Computed values

compound, case, method, remark, valence band edge of PtSe2 relative to the vacuum below the polar layer [eV], conduction band offset (PtSe2's edge minus the polar layer's) [eV], conduction band edge of PtSe2 relative to the vacuum below the polar layer [eV]
monolayer PtSe2 on a polar monolayer of α-In2Se3-type Ga2S3, "1×1 on 1×1 cells, the polar layer strained to fit, the polar layer's dipole towards PtSe2, which lies on its fourfold side", optB86b-vdW, not checked against measurements, -6.950, -0.143, -5.633